Computed values

- pristine RuAl(110), surface Ru atom (bonded to 6 Al and 4 Ru, and to O of the adsorbate; 0.1 Å above the adsorbate-free surface's top heavy atom) beside intact adsorbed MoOCl4, coverage 1.00 per nm²: RPBE ΔSCF on r2SCAN+rVV10 geometries (remark: its lab check passed, but had no case like this; at best metastable, as a reacted form is lower) Ru 3d5/2 chemical shift referenced to the substrate's own Ru 3d5/2 line 0.30 eV